First-principles data

| Crystal | Space group | Method | Energy of mixing from FeCo3Al2 and FeMn3Al2 in the P4/mmm structure [meV/atom] | Poisson's ratio (Hill average) | Longitudinal speed of sound in a polycrystal [km/s] | Transverse speed of sound in a polycrystal [km/s] | Elastic Debye temperature [K] |
|---|---|---|---|---|---|---|---|
| Al₄Co₅Fe₂Mn | I4/mmm | PBEsol | 40.83 | 0.288 | 6.684 | 3.647 | 538.6 |